Relaxed structures from a DFT study of these cases:
- a Si vacancy with N in place of C beside it near the interface of nitrided SiO2 on the polar faces of 4H-SiC
- a Si vacancy near the interface of nitrided SiO2 on the polar faces of 4H-SiC

They can include metastable forms and reference structures, such as a clean host or a free molecule. Learned potentials proposed many of the starting structures, and made any amorphous part.

A periodic cell (C82H3N14O62Si121, net moment 3 μB), relaxed in r2SCAN:
282
Lattice="11.0972 0 0 -0.4268 11.089 0 -0.4669 -0.38 26.8402" pbc="T T T"
C 7.982 0.702 0.542
C 2.02 2.059 0.717
C 3.28 7.29 0.696
C 0.203 7.95 0.687
C 10.123 2.941 0.797
C 6.335 6.518 0.757
N 4.999 1.378 0.922
C 1.209 5.059 0.864
N 8.369 8.787 0.888
N 5.399 9.568 0.867
N 2.443 10.251 0.942
N 10.537 10.972 0.898
N 7.088 3.609 0.968
N 4.186 4.284 0.973
N 9.243 5.825 1.006
Si 9.723 1.136 1.309
Si 6.675 1.903 1.348
Si 5.021 7.854 1.282
Si 1.987 8.552 1.334
Si 10.04 9.29 1.297
Si 7.098 10.008 1.254
Si 1.57 0.325 1.362
Si 3.751 2.588 1.363
Si 0.757 3.332 1.427
Si 8.769 4.137 1.43
Si 5.835 4.778 1.434
Si 2.938 5.516 1.426
Si 8.043 7.077 1.406
Si 4.132 10.759 1.362
Si -0.165 6.251 1.465
C 9.677 1.134 3.214
C 6.704 1.857 3.239
C 4.987 7.774 3.199
C 1.985 8.498 3.231
C 10.119 9.24 3.212
C 7.122 10.029 3.185
C 1.57 0.378 3.251
C 3.706 2.591 3.26
C 0.738 3.334 3.293
C 8.823 4.089 3.297
C 5.849 4.83 3.3
C 2.876 5.565 3.292
C -0.127 6.289 3.315
C 7.974 7.058 3.28
C 4.135 10.735 3.25
Si 8.83 10.488 3.847
Si 6.271 0.141 3.876
Si 3.278 0.869 3.894
Si 0.293 1.604 3.886
Si 8.4 2.353 3.889
Si 5.422 3.091 3.895
Si 2.447 3.83 3.91
Si 10.538 4.564 3.918
Si 7.549 5.33 3.921
Si 4.576 6.064 3.906
Si 1.584 6.786 3.906
Si 9.683 7.54 3.906
Si 6.692 8.299 3.861
Si 3.704 9.006 3.864
Si 0.714 9.74 3.876
C 6.27 0.139 5.777
C 3.278 0.871 5.792
C 0.293 1.606 5.78
C 8.406 2.351 5.784
C 5.429 3.094 5.781
C 2.441 3.835 5.792
C 10.537 4.573 5.794
C 7.549 5.325 5.803
C 4.572 6.064 5.795
C 1.58 6.788 5.794
C 9.681 7.539 5.794
C 6.687 8.283 5.771
C 3.704 9.004 5.771
C 0.719 9.737 5.776
C 8.828 10.48 5.755
Si 1.568 0.368 6.411
Si 9.682 1.109 6.395
Si 6.7 1.86 6.414
Si 3.726 2.601 6.399
Si 0.725 3.342 6.394
Si 8.825 4.085 6.404
Si 5.844 4.824 6.421
Si 2.868 5.562 6.416
Si -0.136 6.305 6.408
Si 7.97 7.051 6.417
Si 4.986 7.785 6.419
Si 2.001 8.509 6.414
Si 10.109 9.26 6.412
Si 7.12 9.999 6.406
Si 4.137 10.731 6.407
C 1.559 0.361 8.32
C 9.681 1.104 8.277
C 6.697 1.863 8.307
C 3.737 2.604 8.268
C 0.721 3.346 8.265
C 8.821 4.09 8.279
C 5.839 4.822 8.312
C 2.869 5.56 8.3
C -0.141 6.312 8.287
C 7.971 7.046 8.312
C 4.983 7.78 8.315
C 1.997 8.506 8.304
C 10.11 9.262 8.308
C 7.118 9.995 8.304
C 4.137 10.732 8.298
Si 7.975 0.63 8.937
Si 4.987 1.367 8.939
Si 2.027 2.097 8.85
Si 10.092 2.838 8.857
Si 7.124 3.593 8.935
Si 1.153 5.096 8.892
Si 9.26 5.807 8.93
Si 6.262 6.548 8.946
Si 0.287 8.028 8.942
Si 8.401 8.772 8.944
Si 2.431 10.228 8.943
Si -0.151 -0.112 8.965
Si 4.136 4.321 8.952
Si 3.277 7.28 8.959
Si 5.409 9.5 8.952
C 2.106 2.295 10.646
C 10.094 2.813 10.709
N 10.346 10.933 10.736
C 7.978 0.639 10.836
C 4.991 1.371 10.844
C 7.136 3.598 10.832
C 1.143 5.131 10.763
C 9.265 5.799 10.833
C 6.266 6.548 10.844
C 8.407 8.772 10.841
C 2.569 10.089 10.79
C 4.149 4.327 10.868
C 3.27 7.262 10.872
C 0.264 8.054 10.852
C 5.413 9.489 10.861
Si 0.719 3.35 11.165
Si 9.724 1.111 11.406
Si 6.698 1.875 11.448
Si 8.866 4.055 11.433
Si 7.98 7.046 11.44
Si 10.11 9.323 11.449
Si 3.711 2.589 11.495
Si 5.864 4.825 11.482
Si 2.837 5.535 11.497
Si -0.137 6.303 11.487
Si 4.976 7.756 11.5
Si 1.966 8.496 11.508
Si 7.119 10.002 11.463
Si 4.14 10.748 11.498
C 0.749 3.299 12.893
C 9.746 1.155 13.303
C 6.69 1.885 13.321
C 7.996 7.059 13.306
C 3.687 2.604 13.415
C 8.905 4.049 13.351
C 5.904 4.834 13.396
C 2.821 5.505 13.436
C -0.132 6.258 13.439
C 4.963 7.728 13.425
C 1.958 8.497 13.395
C 10.126 9.332 13.369
C 7.113 10.011 13.355
C 4.126 10.726 13.397
Si 8.424 2.35 13.908
Si 2.213 3.741 13.912
Si -0.376 4.387 13.899
Si 7.662 5.329 13.925
Si 8.817 10.554 13.943
Si 6.266 0.165 13.972
C 1.571 0.442 13.996
Si 0.345 1.84 13.957
Si 5.437 3.132 14.009
Si 9.676 7.591 13.952
Si 6.697 8.264 13.981
Si 3.677 8.986 13.953
Si 3.356 0.903 14.128
Si 4.551 5.966 14.061
Si 1.56 6.729 14.095
Si 0.709 9.731 14.141
C 0.712 3.355 15.212
O 7.946 5.443 15.543
H 6.711 8.254 15.462
O 8.452 2.183 15.55
O 3.48 8.924 15.578
O 8.609 10.734 15.586
N 6.364 0.419 15.717
O 3.733 0.995 15.733
O 4.554 5.683 15.703
N 9.506 7.77 15.671
N 5.441 3.125 15.771
N 1.627 6.763 15.879
N 0.732 9.371 15.876
Si 7.989 0.755 16.202
Si 5.157 1.495 16.349
H 0.687 3.342 16.301
Si 2.139 8.396 16.326
Si 8.985 6.311 16.43
Si 5.029 4.509 16.743
O 10.347 5.426 16.709
Si -0.633 8.744 16.738
Si 0.604 6.226 17.196
O 6.128 5.189 17.732
O 7.982 0.882 17.782
O 3.927 3.931 17.829
O 8.235 6.773 17.756
O 0.011 7.646 17.759
O 2.611 8.354 17.848
O 9.743 9.663 17.861
O 5.024 1.567 17.968
Si 6.887 6.364 18.533
O 1.158 5.627 18.622
O 5.975 7.696 18.686
O 0.309 0.63 18.812
Si 4.034 2.602 18.768
O 2.568 1.949 18.943
Si 10.022 10.468 19.231
Si 7.648 0.404 19.283
O 6.057 10.354 19.321
Si 2.49 8.826 19.374
O 2.088 10.389 19.357
Si 1.753 0.717 19.552
Si 5.56 8.852 19.742
O 9.029 -0.209 19.819
O 7.442 5.827 19.945
Si 0.689 6.361 20.037
O 3.972 8.782 20.008
O 7.414 1.752 20.141
O 10.147 6.221 20.131
O 1.453 7.814 20.115
O 4.615 2.855 20.245
O -0.364 9.801 20.565
Si 8.808 5.53 20.763
O 8.93 3.903 20.873
O 6.259 8.455 21.138
O 1.446 0.852 21.153
Si 7.923 2.719 21.35
O 1.192 5.63 21.4
Si 5.13 2.633 21.758
Si 0.224 10.675 21.825
O 6.554 3.392 21.922
O 5.433 1.083 22.147
O 8.572 6.148 22.228
O 7.606 10.432 22.169
O 8.658 1.843 22.502
Si 6.614 9.212 22.504
O 10.541 0.061 22.764
O 3.992 3.126 22.777
O 1.27 9.906 22.796
Si 8.985 0.336 23.003
Si 1.291 5.778 23.003
O 5.305 9.812 23.23
O 2.343 6.923 23.443
Si 5.28 0.24 23.523
Si 7.725 6.616 23.499
O 7.332 8.17 23.465
O 1.83 4.374 23.568
O 6.391 5.711 23.666
O -0.103 6.128 23.732
O 3.721 0.23 23.869
Si 3.185 3.666 24.057
Si 2.039 10.362 24.157
O 8.64 0.018 24.572
O 4.585 7.324 24.695
O 6.147 0.862 24.764
O 4.197 4.688 24.799
Si 5.294 5.869 24.833
O 8.631 6.536 24.815
Si 2.987 7.526 24.789
O 2.572 9.062 24.931
O 1.504 0.134 25.121
O 2.649 2.534 25.081
Si 10.122 6.052 25.094
O -0.057 2.161 25.207
O 8.265 2.371 25.346
Si 7.604 0.864 25.508
O 9.978 4.47 25.459
Si 1.419 1.653 25.682
Si 9.73 2.912 25.819
O 2.52 6.705 26.118
O -0.291 7.147 26.117
O 6.134 5.875 26.207
H 0.786 4.684 26.614

A periodic cell (C82H3N14O62Si121, charge +3), relaxed in r2SCAN:
282
Lattice="11.0972 0 0 -0.4268 11.089 0 -0.4669 -0.38 26.8402" pbc="T T T"
C 7.99 0.714 0.556
C 2.033 2.072 0.72
C 3.289 7.301 0.699
C 0.212 7.963 0.69
C 10.134 2.951 0.802
C 6.348 6.525 0.758
N 5.011 1.391 0.941
C 1.22 5.072 0.874
N 8.38 8.803 0.903
N 5.41 9.584 0.881
N 10.55 10.987 0.913
N 7.099 3.618 0.987
N 4.198 4.297 0.988
N 9.255 5.836 1.022
N 2.456 10.266 0.959
Si 9.733 1.15 1.304
Si 5.033 7.866 1.268
Si 1.998 8.567 1.328
Si 10.053 9.305 1.292
Si 7.109 10.026 1.251
Si 1.583 0.342 1.356
Si 6.688 1.913 1.351
Si 3.761 2.601 1.357
Si 0.769 3.344 1.419
Si 8.783 4.146 1.425
Si 5.847 4.789 1.435
Si 2.949 5.53 1.424
Si 8.055 7.09 1.399
Si 4.144 10.774 1.361
Si -0.153 6.265 1.462
C 9.69 1.148 3.226
C 4.999 7.789 3.203
C 1.996 8.518 3.244
C 10.133 9.259 3.225
C 7.133 10.044 3.2
C 1.584 0.397 3.265
C 6.714 1.87 3.262
C 3.718 2.606 3.273
C 0.751 3.35 3.301
C 8.836 4.1 3.307
C 5.861 4.841 3.314
C 2.887 5.582 3.304
C -0.114 6.307 3.326
C 7.987 7.073 3.287
C 4.145 10.75 3.266
Si 8.842 10.501 3.841
Si 6.278 0.153 3.88
Si 3.291 0.887 3.892
Si 0.304 1.622 3.876
Si 8.414 2.364 3.887
Si 5.43 3.103 3.899
Si 2.46 3.848 3.903
Si 10.55 4.58 3.907
Si 7.563 5.344 3.912
Si 4.591 6.08 3.895
Si 1.597 6.807 3.901
Si 9.696 7.559 3.899
Si 6.704 8.312 3.851
Si 3.716 9.021 3.858
Si 0.728 9.762 3.876
C 6.272 0.148 5.804
C 3.293 0.896 5.816
C 0.305 1.631 5.793
C 8.42 2.359 5.804
C 5.434 3.107 5.812
C 2.454 3.858 5.804
C 10.549 4.595 5.799
C 7.566 5.34 5.807
C 4.59 6.081 5.795
C 1.594 6.818 5.809
C 9.696 7.565 5.805
C 6.701 8.296 5.776
C 3.715 9.021 5.788
C 0.735 9.774 5.81
C 8.839 10.494 5.769
Si 1.588 0.417 6.403
Si 9.7 1.115 6.383
Si 6.71 1.868 6.41
Si 3.723 2.624 6.411
Si 0.738 3.368 6.369
Si 8.838 4.1 6.388
Si 5.862 4.843 6.405
Si 2.888 5.591 6.395
Si -0.123 6.329 6.39
Si 7.986 7.067 6.404
Si 5.003 7.799 6.405
Si 2.015 8.54 6.42
Si 10.124 9.284 6.405
Si 7.129 10.007 6.398
Si 4.135 10.739 6.416
C 9.712 1.098 8.31
C 6.712 1.864 8.318
C 3.724 2.636 8.337
C 0.712 3.403 8.265
C 8.83 4.097 8.276
C 5.865 4.839 8.31
C 2.892 5.595 8.29
C -0.132 6.339 8.28
C 7.997 7.06 8.317
C 5.003 7.793 8.314
C 7.128 10 8.312
C 1.591 0.452 8.372
C 2.006 8.549 8.351
C 10.137 9.29 8.351
C 4.117 10.738 8.358
Si 10.09 2.852 8.833
Si -0.074 -0.093 8.914
Si 7.995 0.623 8.926
Si 5 1.378 8.926
Si 1.999 2.209 8.925
Si 7.139 3.599 8.919
Si 4.166 4.367 8.926
Si 1.173 5.15 8.853
Si 9.278 5.811 8.916
Si 6.288 6.562 8.934
Si 3.303 7.309 8.943
Si 0.3 8.028 8.945
Si 8.416 8.783 8.936
Si 5.419 9.503 8.945
Si 2.389 10.274 8.982
C 10.154 2.78 10.684
C 1.204 5.118 10.718
C 8.062 0.598 10.832
C 4.994 1.351 10.826
C 7.17 3.577 10.822
C 4.176 4.358 10.845
C 9.299 5.772 10.827
C 6.301 6.55 10.841
C 8.442 8.79 10.841
C 3.299 7.297 10.863
C 0.287 7.997 10.866
C 5.39 9.492 10.852
N 0.121 -0.15 10.995
Si 0.825 3.321 10.989
C 2.234 10.356 10.978
Si 6.759 1.859 11.448
Si 8.905 4.03 11.421
Si 8.022 7.024 11.445
Si 9.774 1.128 11.466
Si 3.889 2.665 11.493
Si 5.925 4.825 11.489
Si 2.863 5.554 11.497
Si -0.103 6.236 11.486
Si 5.01 7.747 11.509
Si 1.966 8.428 11.53
Si 10.136 9.201 11.523
Si 7.121 9.983 11.473
Si 4.117 10.724 11.497
C 1.543 -0.084 11.703
C 0.868 3.204 12.726
C 1.613 0.286 13.177
C 9.767 1.103 13.322
C 6.723 1.837 13.304
C 3.715 2.55 13.322
C 8.956 3.985 13.326
C 8.028 7.009 13.303
C 4.173 10.653 13.348
C 5.948 4.788 13.395
C 2.862 5.452 13.421
C -0.082 6.179 13.43
C 4.998 7.679 13.424
C 1.998 8.415 13.381
C 10.125 9.252 13.395
C 7.129 9.963 13.35
Si 0.406 1.75 13.755
Si 2.264 3.673 13.836
Si -0.307 4.287 13.799
Si 3.367 0.808 13.914
Si 8.444 2.308 13.929
Si 7.716 5.277 13.931
Si 6.283 0.116 13.963
Si 5.485 3.087 14.006
Si 9.697 7.503 13.981
Si 6.729 8.212 13.995
Si 3.719 8.926 13.951
Si 8.81 10.496 13.974
Si 4.59 5.917 14.072
Si 1.603 6.658 14.12
Si 0.726 9.605 14.076
C 0.796 3.174 15.068
O 3.586 0.924 15.541
O 8.02 5.38 15.53
H 6.744 8.209 15.472
O 8.408 2.143 15.555
O 3.506 8.919 15.56
O 8.543 10.708 15.586
N 6.283 0.382 15.686
N 5.346 3.056 15.738
O 4.568 5.638 15.695
N 9.533 7.725 15.672
N 0.756 9.396 15.8
N 1.671 6.761 15.873
Si 7.909 0.724 16.224
H 0.738 3.143 16.154
Si 5.001 1.412 16.28
Si 2.165 8.405 16.327
Si 9.033 6.256 16.455
O 10.42 5.394 16.68
Si -0.613 8.743 16.718
Si 5.02 4.462 16.759
Si 0.651 6.214 17.213
O 6.151 5.143 17.697
O 8.248 6.721 17.747
O 0.065 7.654 17.71
O 7.889 0.854 17.787
O 3.918 3.894 17.828
O 2.609 8.413 17.84
O 9.777 9.664 17.822
O 4.827 1.458 17.878
Si 6.893 6.32 18.541
O 1.193 5.629 18.629
O 5.98 7.65 18.684
O 0.278 0.615 18.826
Si 3.97 2.553 18.77
O 2.482 1.979 18.969
Si 10.014 10.437 19.237
Si 7.613 0.354 19.306
O 6.012 10.318 19.316
Si 2.479 8.84 19.393
O 2.086 10.407 19.376
Si 1.712 0.717 19.589
Si 5.549 8.808 19.751
O 8.564 10.783 19.772
O 7.456 5.781 19.938
O 3.96 8.735 20.005
O 10.159 6.184 20.11
Si 0.699 6.348 20.059
O 1.43 7.817 20.091
O 7.429 1.708 20.152
O 4.638 2.758 20.207
O -0.373 9.78 20.57
Si 8.823 5.495 20.769
O 8.94 3.869 20.873
O 6.252 8.429 21.143
O 1.41 0.838 21.183
Si 7.924 2.695 21.358
O 1.213 5.633 21.413
Si 5.129 2.602 21.746
Si 0.206 10.646 21.849
O 6.546 3.377 21.892
O 5.439 1.062 22.162
O 8.588 6.128 22.225
O 7.586 10.429 22.158
O 8.651 1.829 22.52
Si 6.61 9.197 22.508
O 3.979 3.123 22.739
O 10.519 0.022 22.782
O 1.261 9.882 22.813
Si 8.967 0.316 23.011
Si 1.312 5.774 23.019
O 5.307 9.792 23.249
Si 5.277 0.221 23.536
Si 7.74 6.609 23.495
O 2.375 6.911 23.452
O 7.354 8.163 23.455
O 1.835 4.366 23.583
O 6.406 5.706 23.669
O -0.082 6.137 23.742
O 3.716 0.212 23.873
Si 3.199 3.655 24.042
Si 2.036 10.344 24.169
O 8.622 0.003 24.581
O 4.603 7.313 24.742
O 6.134 0.855 24.785
O 4.217 4.668 24.79
Si 5.31 5.853 24.835
O 8.641 6.533 24.817
Si 3.004 7.52 24.8
O 2.573 9.05 24.955
O 1.508 0.122 25.141
O 2.671 2.522 25.078
Si 10.133 6.058 25.093
O -0.047 2.16 25.214
O 8.27 2.369 25.358
Si 7.599 0.868 25.503
O 9.993 4.477 25.478
Si 1.433 1.651 25.67
Si 9.739 2.916 25.811
O 2.52 6.698 26.132
O -0.286 7.153 26.13
O 6.149 5.843 26.22
H 0.797 4.698 26.623

A periodic cell (C82H3N14O62Si121, charge -1, net moment 2 μB), relaxed in r2SCAN:
282
Lattice="11.0972 0 0 -0.4268 11.089 0 -0.4669 -0.38 26.8402" pbc="T T T"
C 7.982 0.705 0.541
C 2.02 2.062 0.719
C 3.278 7.292 0.7
C 0.2 7.952 0.693
C 10.123 2.944 0.801
C 6.333 6.52 0.761
N 4.997 1.382 0.925
C 1.207 5.061 0.869
N 8.368 8.788 0.89
N 5.397 9.57 0.869
N 2.44 10.253 0.944
N 10.536 10.974 0.901
N 7.087 3.613 0.972
N 4.185 4.287 0.977
N 9.242 5.828 1.008
Si 9.723 1.139 1.316
Si 5.019 7.856 1.289
Si 1.985 8.554 1.341
Si 10.038 9.292 1.307
Si 7.096 10.01 1.26
Si 1.568 0.328 1.371
Si 6.673 1.907 1.354
Si 3.75 2.592 1.373
Si 0.756 3.335 1.436
Si 8.769 4.14 1.438
Si 5.834 4.781 1.444
Si 2.936 5.518 1.435
Si 8.041 7.079 1.413
Si 4.129 10.762 1.369
Si -0.166 6.253 1.474
C 9.675 1.138 3.217
C 6.701 1.861 3.242
C 4.984 7.775 3.2
C 1.982 8.501 3.235
C 10.116 9.243 3.217
C 7.12 10.033 3.185
C 1.567 0.383 3.255
C 3.701 2.594 3.265
C 0.736 3.337 3.3
C 8.823 4.091 3.302
C 5.846 4.832 3.307
C 2.872 5.566 3.299
C -0.128 6.29 3.321
C 7.972 7.059 3.284
C 4.13 10.739 3.252
Si 6.267 0.144 3.88
Si 3.273 0.873 3.906
Si 0.292 1.608 3.901
Si 8.398 2.357 3.897
Si 5.414 3.092 3.907
Si 2.444 3.832 3.928
Si 10.538 4.565 3.934
Si 7.548 5.329 3.932
Si 4.571 6.065 3.916
Si 1.582 6.788 3.917
Si 9.683 7.54 3.916
Si 6.69 8.3 3.864
Si 3.701 9.01 3.869
Si 0.713 9.746 3.886
Si 8.828 10.493 3.854
C 6.265 0.142 5.773
C 3.271 0.876 5.798
C 0.29 1.612 5.79
C 8.401 2.355 5.786
C 5.414 3.096 5.79
C 2.435 3.837 5.807
C 10.539 4.573 5.808
C 7.548 5.323 5.809
C 4.564 6.065 5.801
C 1.578 6.792 5.802
C 9.681 7.537 5.798
C 6.684 8.284 5.766
C 3.702 9.008 5.768
C 0.717 9.746 5.78
C 8.826 10.489 5.758
Si 1.565 0.379 6.44
Si 9.681 1.121 6.41
Si 6.691 1.864 6.413
Si 3.709 2.599 6.437
Si 0.725 3.34 6.431
Si 8.828 4.084 6.422
Si 5.837 4.825 6.428
Si 2.859 5.562 6.44
Si -0.132 6.303 6.428
Si 7.968 7.052 6.42
Si 4.982 7.788 6.421
Si 1.998 8.518 6.421
Si 10.107 9.263 6.413
Si 7.116 10.001 6.404
Si 4.131 10.735 6.413
C 1.555 0.38 8.336
C 9.679 1.122 8.292
C 6.688 1.869 8.291
C 3.71 2.599 8.305
C 0.724 3.344 8.296
C 8.826 4.087 8.297
C 5.833 4.825 8.307
C 2.857 5.56 8.322
C -0.133 6.309 8.308
C 7.968 7.049 8.305
C 4.98 7.784 8.307
C 1.997 8.518 8.3
C 10.105 9.264 8.295
C 7.113 9.996 8.29
C 4.131 10.735 8.292
Si 7.96 0.635 8.915
Si 4.977 1.37 8.94
Si 10.12 2.854 8.908
Si 7.116 3.595 8.926
Si 1.147 5.07 8.949
Si 9.257 5.814 8.931
Si 6.258 6.551 8.942
Si 0.29 8.04 8.935
Si 8.399 8.775 8.937
Si 5.401 9.506 8.947
Si -0.15 -0.112 8.957
Si 2.005 2.109 9.001
Si 4.13 4.318 8.972
Si 3.272 7.29 8.959
Si 2.423 10.246 8.959
N 10.295 10.918 10.705
C 7.942 0.64 10.796
C 4.986 1.375 10.826
C 2.038 2.231 10.796
C 10.133 2.834 10.786
C 7.129 3.601 10.809
C 1.134 5.118 10.842
C 9.262 5.812 10.822
C 6.267 6.555 10.834
C 0.268 8.079 10.829
C 8.402 8.771 10.831
C 5.411 9.496 10.847
C 2.558 10.112 10.796
C 4.16 4.339 10.869
C 3.269 7.281 10.855
Si 9.671 1.094 11.327
Si 6.68 1.88 11.424
Si 0.776 3.348 11.385
Si 8.852 4.065 11.405
Si 7.975 7.051 11.43
Si 10.105 9.325 11.436
Si 7.109 9.999 11.441
Si 3.671 2.584 11.471
Si 5.859 4.831 11.465
Si 2.856 5.555 11.489
Si -0.134 6.342 11.459
Si 4.975 7.766 11.484
Si 1.969 8.517 11.506
Si 4.129 10.757 11.487
C 9.713 1.08 13.204
C 6.728 1.877 13.298
C 0.763 3.226 13.266
C 8.866 4.057 13.3
C 7.995 7.059 13.3
C 7.112 9.999 13.332
C 3.756 2.578 13.368
C 5.907 4.835 13.38
C 2.865 5.549 13.385
C -0.133 6.333 13.366
C 4.977 7.737 13.407
C 1.969 8.474 13.394
C 10.134 9.326 13.362
C 4.145 10.719 13.388
Si 0.402 1.447 13.465
Si 6.276 0.161 13.949
C 1.632 0.348 13.916
Si 8.461 2.34 13.864
Si 10.563 4.591 13.86
Si 7.638 5.333 13.911
Si 9.672 7.609 13.935
Si 3.684 8.985 13.941
Si 8.809 10.511 13.911
Si 5.467 3.119 13.981
Si 4.576 5.989 14.039
Si 6.696 8.267 13.963
Si 3.347 0.891 14.095
Si 2.5 3.834 14.053
Si 1.575 6.71 14.073
Si 0.739 9.716 14.146
C 0.778 3.824 14.852
H 6.718 8.264 15.446
O 8.522 2.169 15.505
O 7.952 5.421 15.529
H 0.543 3.054 15.586
O 3.495 8.899 15.571
O 8.622 10.721 15.552
N 6.392 0.428 15.694
O 3.759 0.997 15.705
O 4.609 5.722 15.689
N 9.528 7.734 15.662
N 5.483 3.129 15.752
N 1.635 6.729 15.868
N 0.747 9.326 15.883
Si 8.017 0.756 16.164
Si 5.175 1.5 16.316
Si 2.151 8.361 16.308
Si 8.999 6.279 16.419
Si 5.035 4.509 16.706
Si -0.608 8.705 16.733
O 10.346 5.388 16.753
Si 0.619 6.191 17.186
O 8.018 0.891 17.749
O 6.124 5.174 17.729
O 8.236 6.757 17.736
O 3.933 3.926 17.8
O 0.022 7.606 17.765
O 2.63 8.308 17.835
O 5.044 1.568 17.943
O 9.756 9.628 17.853
Si 6.887 6.355 18.511
O 1.177 5.604 18.625
Si 4.039 2.594 18.729
O 5.979 7.692 18.665
O 0.305 0.618 18.795
O 2.575 1.929 18.899
Si 7.659 0.403 19.24
Si 10.025 10.45 19.211
Si 2.499 8.807 19.346
O 2.081 10.367 19.317
O 6.065 10.356 19.277
Si 1.76 0.701 19.512
Si 5.567 8.857 19.71
O 9.029 -0.224 19.793
O 7.442 5.837 19.935
Si 0.696 6.354 20.021
O 3.98 8.79 19.99
O 7.418 1.742 20.114
O 10.152 6.216 20.126
O 1.465 7.806 20.11
O 4.595 2.839 20.223
O -0.365 9.799 20.56
Si 8.809 5.527 20.744
O 8.925 3.897 20.846
O 1.468 0.842 21.119
O 6.27 8.472 21.109
Si 7.915 2.715 21.321
O 1.189 5.631 21.398
Si 5.118 2.629 21.732
Si 0.232 10.684 21.805
O 6.544 3.39 21.885
O 5.431 1.083 22.136
O 8.572 6.125 22.22
O 7.628 10.428 22.161
O 8.642 1.849 22.487
Si 6.626 9.214 22.481
O 10.552 0.096 22.741
O 3.99 3.127 22.764
O 1.268 9.917 22.792
Si 8.992 0.348 22.991
Si 1.289 5.778 22.998
O 5.319 9.815 23.214
O 2.341 6.922 23.442
O 7.332 8.159 23.437
Si 5.288 0.24 23.512
Si 7.726 6.607 23.487
O 1.83 4.373 23.562
O 6.392 5.705 23.667
O -0.102 6.128 23.735
O 3.73 0.225 23.865
Si 3.186 3.665 24.047
Si 2.04 10.366 24.152
O 8.651 0.029 24.562
O 4.583 7.322 24.686
O 6.157 0.861 24.752
O 4.198 4.686 24.789
Si 5.294 5.869 24.832
O 8.631 6.539 24.805
Si 2.985 7.526 24.789
O 2.569 9.062 24.923
O 1.508 0.139 25.117
O 2.651 2.533 25.073
Si 10.121 6.055 25.097
O -0.054 2.166 25.21
O 8.268 2.373 25.345
Si 7.611 0.866 25.506
O 9.975 4.472 25.46
Si 1.422 1.657 25.687
Si 9.732 2.915 25.826
O 2.522 6.708 26.119
O -0.297 7.151 26.119
O 6.128 5.877 26.208
H 0.785 4.686 26.619
